DFT results

solid Sc(C12H19N2)(C5H5)2 (C12H19N2 has SMILES CC(C)N=C([N-]C(C)C)C1=CC=CC1), molecular crystal, space group P21/c, Z = 4 in the primitive cell, hypothetical structure based on the Y analogue / rev-vdW-DF2 / mean Sc-N bond length 2.206 Å / mean Sc-C bond length 2.512 Å / shortest intermolecular C-H contact 2.67 Å / shortest intermolecular H-H contact 2.21 Å / shortest intermolecular C-C contact 3.62 Å